Computed values

rhombohedral Cu₃Co₃Te₂O₁₂ (space group R3̄) | r2SCAN+U with independent particles and r2SCAN+U's gap, at long wavelengths | static birefringence Δn (IPA): 0.070 | independent-particle refractive index in the long-wavelength limit: 2.20
calcite-type aluminum orthoborate (space group R3̄c) | r2SCAN with independent particles and HSE06's gap, at long wavelengths | static birefringence Δn (IPA): 0.065 | independent-particle refractive index in the long-wavelength limit: 1.71
orthorhombic Sb₅O₇I (space group Pnn2) | r2SCAN with independent particles and HSE06's gap, at long wavelengths | static birefringence Δn (IPA): 0.039 | independent-particle refractive index in the long-wavelength limit: 2.12 [expt.: Sb5O7I (2MA (beta), Pc): size of the birefringence 0.035 (at 632.8 nm, 298 K, in the a-c plane); Sb5O7I (2MC (alpha), P21/c): refractive index 2.25 (n1, first main vibration direction in the a-c plane)]
orthorhombic Ba₂WO₅ (space group Pnma) | r2SCAN with independent particles and HSE06's gap, at long wavelengths | static birefringence Δn (IPA): 0.036 | independent-particle refractive index in the long-wavelength limit: 2.06
rhombohedral Na₃Ag₃W₂O₆F₆ (space group R3̄) | r2SCAN with independent particles and HSE06's gap, at long wavelengths | static birefringence Δn (IPA): 0.152 | independent-particle refractive index in the long-wavelength limit: 1.85
monoclinic Mg₂CdTe₃ (space group Cc) | r2SCAN with independent particles and G0W0's gap, at long wavelengths | static birefringence Δn (IPA): 0.007 | independent-particle refractive index in the long-wavelength limit: 2.30
tetragonal Y₂Hf₂O₅S₂ (space group I4/mmm) | r2SCAN with independent particles and HSE06's gap, at long wavelengths | static birefringence Δn (IPA): 0.000 | independent-particle refractive index in the long-wavelength limit: 2.18
perovskite zinc metagermanate (space group Pnma) | r2SCAN with independent particles and HSE06's gap, at long wavelengths | static birefringence Δn (IPA): 0.008 | independent-particle refractive index in the long-wavelength limit: 1.98
chalcopyrite silver gallium diselenide | r2SCAN with independent particles and HSE06's gap, at long wavelengths | static birefringence Δn (IPA): 0.031 | independent-particle refractive index in the long-wavelength limit: 2.67 [expt.: size of the birefringence 0.033 (single crystal, negative uniaxial), refractive index 2.57 (chalcopyrite)]
rhombohedral LiSbS₂ (space group R3̄) | r2SCAN with independent particles and HSE06's gap, at long wavelengths | static birefringence Δn (IPA): 0.198 | independent-particle refractive index in the long-wavelength limit: 2.95
tetragonal ordered MgTe₀.₇₅Se₀.₂₅ (space group P4̄m2) | r2SCAN with independent particles and G0W0's gap, at long wavelengths | static birefringence Δn (IPA): 0.009 | independent-particle refractive index in the long-wavelength limit: 2.12
triclinic Tl₂Cu₃(SeO₃)₆ (space group P1̄) | r2SCAN+U with independent particles and r2SCAN+U's gap, at long wavelengths | static birefringence Δn (IPA): 0.157 | independent-particle refractive index in the long-wavelength limit: 2.10
Y3GaS6 (space group Cmc21) | r2SCAN with independent particles and HSE06's gap, at long wavelengths | static birefringence Δn (IPA): 0.053 | independent-particle refractive index in the long-wavelength limit: 2.42
monoclinic CuNpS₂ (space group P2₁/c) | r2SCAN with independent particles and HSE06's gap, at long wavelengths | static birefringence Δn (IPA): 0.182 | independent-particle refractive index in the long-wavelength limit: 3.06
In2Se5 (space group C2/m) | r2SCAN with independent particles and HSE06's gap, at long wavelengths | static birefringence Δn (IPA): 0.817 | independent-particle refractive index in the long-wavelength limit: 3.25
orthorhombic SrTiO₃ (strontium titanium oxide) (space group Amm2) | r2SCAN with independent particles and HSE06's gap, at long wavelengths | static birefringence Δn (IPA): 0.015 | independent-particle refractive index in the long-wavelength limit: 2.21 [expt.: SrTiO3 (Pm-3m): refractive index 2.409 (single crystal, at 589 nm, Verneuil boule); SrTiO3 (phase not stated): size of the birefringence 0.0024 (single crystal, fully 18O-substituted, approximate low-temperature maximum, under 1.40 kV/cm along [110], rotating analyzer)]
MgGeAs2 (space group I-42d) | r2SCAN+rVV10 with independent particles and HSE06's gap, at long wavelengths | static birefringence Δn (IPA): 0.067 | independent-particle refractive index in the long-wavelength limit: 3.13
orthorhombic CaSn₂O₃ (space group Pnma) | r2SCAN with independent particles and HSE06's gap, at long wavelengths | static birefringence Δn (IPA): 0.059 | independent-particle refractive index in the long-wavelength limit: 2.24
orthorhombic Ga₈SiO₁₄ (space group Pmc2₁) | r2SCAN with independent particles and HSE06's gap, at long wavelengths | static birefringence Δn (IPA): 0.025 | independent-particle refractive index in the long-wavelength limit: 1.73
tetragonal BeZnSi₂P₄ (space group I4̄) | r2SCAN+rVV10 with independent particles and HSE06's gap, at long wavelengths | static birefringence Δn (IPA): 0.020 | independent-particle refractive index in the long-wavelength limit: 2.98
BaGa2GeS6 (space group P1) | r2SCAN with independent particles and HSE06's gap, at long wavelengths | static birefringence Δn (IPA): 0.050 | independent-particle refractive index in the long-wavelength limit: 2.31
tetragonal ordered Mg₀.₅Zn₀.₅Te (space group P4̄m2) | r2SCAN+rVV10 with independent particles and HSE06's gap, at long wavelengths | static birefringence Δn (IPA): 0.010 | independent-particle refractive index in the long-wavelength limit: 2.49
cubic Mg₂RuH₆ (space group Fm3̄m) | r2SCAN with independent particles and HSE06's gap, at long wavelengths | static birefringence Δn (IPA): 0.000 | independent-particle refractive index in the long-wavelength limit: 2.18
ilmenite-type cadmium metagermanate | r2SCAN with independent particles and HSE06's gap, at long wavelengths | static birefringence Δn (IPA): 0.015 | independent-particle refractive index in the long-wavelength limit: 1.97